First-principles data

Zn2GeSiN4 (space group I-4) by r²SCAN (remark: signs depend on the cell's orientation) => ionic part of the EO coefficient r41 0.24 pm/V, ionic part of the EO coefficient r63 0.25 pm/V, ionic part of the EO coefficient r51 0.01 pm/V, ionic part of the EO coefficient r13 -0.04 pm/V
α-CdSO4 (space group Pmn21) by r²SCAN => αe 2.76, electron polaron binding energy 127 meV, electron polaron mass 0.77 m_e, valence-band Fröhlich constant 9.68, average LO phonon energy 44 meV
K₂Cu₂GeS₄ (space group No. 13), conduction electrons by HSE06 + spin-orbit coupling => peak τ-scaled power factor σS²/τ at 300 K 4.3 ×10¹⁰ W/(m K² s), peak τ-scaled power factor σS²/τ at 600 K 7.7 ×10¹⁰ W/(m K² s), peak τ-scaled power factor σS²/τ at 900 K 12 ×10¹⁰ W/(m K² s)
TiTeSe₄ (space group No. 74) by HSE06 + spin-orbit coupling => intrinsic carrier density at 300 K 8e+14 cm^-3, intrinsic carrier density at 600 K 3.1e+17 cm^-3, intrinsic carrier density at 900 K 3.8e+18 cm^-3
Cs4Mg3F10 (space group Cmce) by r²SCAN => high-frequency dielectric constant ε∞ 2.19, phonon contribution to the static permittivity 5.24, index of refraction (n) 1.48, birefringence magnitude 0.010, sub-bandgap reflectance 0.037, electronic polarisability 20.6 Å³ per formula unit
Zr₄N₅ (space group No. 12) by r²SCAN => room-temperature resistivity 88.0 μΩ-cm
Ba₆TeSe₃S₂ (space group No. 12), conduction electrons by r2SCAN + spin-orbit coupling => peak τ-scaled power factor σS²/τ at 300 K 11 ×10¹⁰ W/(m K² s), peak τ-scaled power factor σS²/τ at 600 K 28 ×10¹⁰ W/(m K² s), peak τ-scaled power factor σS²/τ at 900 K 49 ×10¹⁰ W/(m K² s)
spinel CdSc₂S₄ by r²SCAN => F_vib including zero-point energy at 50 K 39 meV/atom, F_vib including zero-point energy at 100 K 36 meV/atom, F_vib including zero-point energy at 200 K 21 meV/atom, F_vib including zero-point energy at 298 K -4 meV/atom, F_vib including zero-point energy at 600 K -123 meV/atom, F_vib including zero-point energy at 1000 K -339 meV/atom